Simulation summary

compound	case	theory	remark	result
amorphous In-Ga-O with In:Ga = 1:5	Ga atom (bonded to 4 O; 3.53 Å from the defect) at an O vacancy (charge 0; the missing O was bonded to 3 Ga; nearest metals Ga at 1.5 Å, Ga at 1.8 Å, Ga at 2.1 Å, Ga at 3.2 Å and Ga at 3.5 Å)	HSE06 on r2SCAN geometries	such values missed their lab check; a learned potential made the glass	nuclear quadrupole coupling constant C_Q of ⁷¹Ga -17.5 MHz
amorphous In-Ga-Zn oxide (In:Ga:Zn = 2:1:2)	Ga atom (bonded to 5 O at 1.86 to 2.15 Å), defect-free, quenched sample 2	LAK on r2SCAN geometries	such values missed their lab check; a learned potential made the glass	nuclear quadrupole coupling constant C_Q of ⁷¹Ga 6.7 MHz
amorphous InGaZnO4	Ga atom (bonded to 5 O; 3.18 Å from the defect) at interstitial H (charge -1; as H on metal; nearest metals Ga at 1.6 Å, In at 2.5 Å, In at 2.8 Å, In at 3.1 Å and Ga at 3.2 Å)	r2SCAN meta-GGA	such values missed their lab check; a learned potential made the glass; usually not the lowest form at this charge	nuclear quadrupole coupling constant C_Q of ⁷¹Ga -6.2 MHz; asymmetry parameter η of the electric field gradient tensor 0.78
amorphous Ga-Zn-O with Ga:Zn = 1:1	Ga atom (neighbours O at 1.81, 1.86, 1.89, 2.06 and 2.13 Å; nearest metal Ga at 2.78 Å; 2.4 Å from the defect) at interstitial H (charge +1; as a hydroxyl; nearest metals Ga at 2.4 Å, Ga at 2.4 Å, Ga at 2.9 Å, Ga at 3.1 Å and Ga at 3.7 Å)	HSE06 on r2SCAN geometries	such values missed their lab check; a learned potential made the glass	nuclear quadrupole coupling constant C_Q of ⁷¹Ga 21.5 MHz; asymmetry parameter η of the electric field gradient tensor 0.24
Ga₂O₃ (amorphous)	Ga atom (bonded to 4 O; 3.59 Å from the defect) at an O vacancy holding two H (charge +2; as one H on metal and a hydroxyl; the missing O was bonded to 4 Ga; nearest metals Ga at 1.8 Å, Ga at 2.1 Å, Ga at 2.2 Å, Ga at 2.4 Å and Ga at 3.3 Å)	r2SCAN meta-GGA	such values missed their lab check; a learned potential made the glass	nuclear quadrupole coupling constant C_Q of ⁷¹Ga -17.8 MHz; asymmetry parameter η of the electric field gradient tensor 0.77
In-Ga-Zn oxide (amorphous, 1:4:1 metal atomic ratio)	Ga atom (bonded to 4 O; 3.92 Å from the defect) at an O vacancy holding one H (charge -1; as H on metal; the missing O was bonded to 1 In and 2 Ga; nearest metals Ga at 1.4 Å, In at 1.9 Å, Ga at 2.1 Å, In at 3.4 Å and Ga at 3.5 Å)	HSE06 on r2SCAN geometries	such values missed their lab check; a learned potential made the glass; metals trap two of the electrons, and in HSE06 such forms are almost never as stable as charge +1	nuclear quadrupole coupling constant C_Q of ⁷¹Ga 14.4 MHz
In-Ga-Zn oxide (amorphous, 3:2:1 metal atomic ratio)	Ga atom (bonded to 4 O; 2.63 Å from the defect) at interstitial H (charge +1; as a hydroxyl; nearest metals In at 2.4 Å, In at 2.6 Å, Ga at 2.6 Å, Ga at 2.6 Å and Zn at 2.7 Å)	r2SCAN meta-GGA	such values missed their lab check; a learned potential made the glass	nuclear quadrupole coupling constant C_Q of ⁷¹Ga -16.3 MHz; asymmetry parameter η of the electric field gradient tensor 0.03
amorphous Ga-Zn-O with Ga:Zn = 2:1	Ga atom (bonded to 5 O; to 4 O without the defect; 2.83 Å from the defect) at interstitial H (charge -1; as a hydroxyl; nearest metals Zn at 2.4 Å, Zn at 2.5 Å, Zn at 2.6 Å, Zn at 2.8 Å and Ga at 2.8 Å)	LAK on r2SCAN geometries	such values missed their lab check; a learned potential made the glass; metals trap two of the electrons, and in HSE06 such forms are almost never as stable as charge +1; includes a lasting rearrangement of the glass	nuclear quadrupole coupling constant C_Q of ⁷¹Ga -14.9 MHz
In-Ga-Zn oxide (amorphous, 1:2:1 metal atomic ratio)	Ga atom (bonded to 4 O; 3.17 Å from the defect) at interstitial H (charge -1; as a hydroxyl; nearest metals Ga at 2.3 Å, Zn at 2.3 Å, In at 2.6 Å, Ga at 2.8 Å and Ga at 3.0 Å)	LAK on r2SCAN geometries	such values missed their lab check; a learned potential made the glass; it may ionize in a larger cell; metals trap two of the electrons, and in HSE06 such forms are almost never as stable as charge +1	nuclear quadrupole coupling constant C_Q of ⁷¹Ga 14.5 MHz
In-Ga-Zn oxide (amorphous, 1:3:2 metal atomic ratio)	Ga atom (bonded to 5 O at 1.85 to 2.07 Å), defect-free, quenched sample 1	HSE06 on r2SCAN geometries	such values missed their lab check; a learned potential made the glass	nuclear quadrupole coupling constant C_Q of ⁷¹Ga 12.4 MHz
amorphous In-Ga-Zn oxide (In:Ga:Zn = 2:2:1)	Ga atom (bonded to 4 O at 1.80 to 1.89 Å) (the lower in coupling of 2 such), defect-free, quenched sample 2	LAK on r2SCAN geometries	such values missed their lab check; a learned potential made the glass	nuclear quadrupole coupling constant C_Q of ⁷¹Ga -24.7 MHz
amorphous In-Ga-O with In:Ga = 3:1	Ga atom (bonded to 4 O at 1.83 to 1.87 Å), defect-free, quenched sample 1	HSE06 on r2SCAN geometries	such values missed their lab check; a learned potential made the glass	nuclear quadrupole coupling constant C_Q of ⁷¹Ga 24.7 MHz
amorphous Ga-Zn-O with Ga:Zn = 5:1	Ga atom (neighbours O at 1.80, 1.85 and 1.90 Å; H at 1.58 Å; nearest metal Ga at 3.08 Å; 1.58 Å from the defect) at an O vacancy holding one H (charge +1; as H on metal; the missing O was bonded to 3 Ga; nearest metals Ga at 1.8 Å, Ga at 2.0 Å, Ga at 2.0 Å, Zn at 3.2 Å and Ga at 3.4 Å)	r2SCAN meta-GGA	such values missed their lab check; a learned potential made the glass; includes a lasting rearrangement of the glass	nuclear quadrupole coupling constant C_Q of ⁷¹Ga -22.0 MHz; asymmetry parameter η of the electric field gradient tensor 0.46
amorphous In-Ga-O with In:Ga = 1:2	Ga atom (bonded to 4 O; 3.39 Å from the defect) at interstitial H (charge -1; as H on metal; nearest metals In at 1.8 Å, Ga at 2.1 Å, Ga at 3.1 Å, Ga at 3.4 Å and Ga at 3.7 Å)	HSE06 on r2SCAN geometries	such values missed their lab check; a learned potential made the glass; usually not the lowest form at this charge	nuclear quadrupole coupling constant C_Q of ⁷¹Ga 6.3 MHz
In-Ga-Zn oxide (amorphous, 2:1:1 metal atomic ratio)	Ga atom (bonded to 4 O; 2.97 Å from the defect) at an O vacancy holding one H (charge +1; as H on metal; the missing O was bonded to 1 In, 1 Ga and 1 Zn; nearest metals Zn at 1.7 Å, In at 2.1 Å, Ga at 2.5 Å, Ga at 3.0 Å and Zn at 3.6 Å)	r2SCAN meta-GGA	such values missed their lab check; a learned potential made the glass; includes a lasting rearrangement of the glass	nuclear quadrupole coupling constant C_Q of ⁷¹Ga 30.1 MHz; asymmetry parameter η of the electric field gradient tensor 0.56
amorphous Ga-Zn-O with Ga:Zn = 1:2	Ga atom (bonded to 4 O; 3.62 Å from the defect) at an O vacancy (charge +2; the missing O was bonded to 2 Ga and 2 Zn; nearest metals Ga at 2.1 Å, Zn at 2.4 Å, Zn at 2.8 Å, Ga at 3.0 Å and Zn at 3.4 Å)	LAK on r2SCAN geometries	such values missed their lab check; a learned potential made the glass; includes a lasting rearrangement of the glass	nuclear quadrupole coupling constant C_Q of ⁷¹Ga 22.5 MHz
In-Ga-Zn oxide (amorphous, 4:2:3 metal atomic ratio)	Ga atom (bonded to 4 O; 3.25 Å from the defect) at an O vacancy (charge 0; the missing O was bonded to 1 In, 1 Ga and 2 Zn; nearest metals Ga at 1.7 Å, Zn at 1.9 Å, Zn at 2.0 Å, In at 2.9 Å and Ga at 3.2 Å)	HSE06 on r2SCAN geometries	such values missed their lab check; a learned potential made the glass	nuclear quadrupole coupling constant C_Q of ⁷¹Ga 21.8 MHz
In-Ga-Zn oxide (amorphous, 3:1:1 metal atomic ratio)	Ga atom (bonded to 4 O; to 5 O without the defect; 2.75 Å from the defect) at interstitial H (charge -1; as H on metal; nearest metals In at 1.9 Å, In at 1.9 Å, Ga at 2.7 Å, Zn at 3.0 Å and Zn at 3.0 Å)	r2SCAN meta-GGA	such values missed their lab check; a learned potential made the glass; usually not the lowest form at this charge; includes a lasting rearrangement of the glass	nuclear quadrupole coupling constant C_Q of ⁷¹Ga 22.0 MHz; asymmetry parameter η of the electric field gradient tensor 0.83
amorphous In-Ga-Zn oxide (In:Ga:Zn = 5:1:3)	Ga atom (bonded to 5 O at 1.84 to 2.06 Å), defect-free, quenched sample 4	LAK on r2SCAN geometries	such values missed their lab check; a learned potential made the glass	nuclear quadrupole coupling constant C_Q of ⁷¹Ga -14.6 MHz
In-Ga-Zn oxide (amorphous, 1:1:4 metal atomic ratio)	Ga atom (bonded to 4 O at 1.81 to 1.98 Å), defect-free, quenched sample 2	r2SCAN meta-GGA	such values missed their lab check; a learned potential made the glass; the sign means little, as η is near 1	nuclear quadrupole coupling constant C_Q of ⁷¹Ga -23.5 MHz; asymmetry parameter η of the electric field gradient tensor 0.96
In-Ga-Zn oxide (amorphous, 2:3:1 metal atomic ratio)	Ga atom (bonded to 4 O; 2.54 Å from the defect) at interstitial H (charge -1; as a hydroxyl; nearest metals Ga at 2.5 Å, Ga at 2.6 Å, Ga at 2.6 Å, In at 2.9 Å and In at 2.9 Å)	r2SCAN meta-GGA	such values missed their lab check; a learned potential made the glass; it may ionize in a larger cell; metals trap two of the electrons, and in HSE06 such forms are almost never as stable as charge +1	nuclear quadrupole coupling constant C_Q of ⁷¹Ga -29.7 MHz; asymmetry parameter η of the electric field gradient tensor 0.89